Calculated properties

intermetallic YCuAgIn (100) [F-43m, No. 216], terminated by half a layer of CuAg over YIn by DFT-r2SCAN => direction-averaged surface stress (tensile positive) 0.8 N/m